Formula, Case, Theory, Remark, Stable charge across the gap of amorphous InGaZnO4 [e]
V_O with added Cl near the a-SiO2/a-InGaZnO4 interface (model 2), 1.7 Å into the amorphous SiO2 from interface 1, HISS, one site in one model; shallow levels aren't counted; a nearby site is lower; a lower state of another sort isn't counted, 1
oxygen-vacancy–chlorine complex near the interface of an amorphous Al2O3 film on amorphous InGaZnO4, 0.4 Å into the amorphous Al2O3 from interface 2, HSE, one site in one model; shallow levels aren't counted, 1
H_i point defect near the interface of a-HfO2 on a-InGaZnO4, "0.3 Å into the amorphous HfO2 from interface 1, bonded to 1 O at charge +1, bonded to 1 In + 1 Zn at charge -1", TASK, one site in one model; shallow levels aren't counted, 1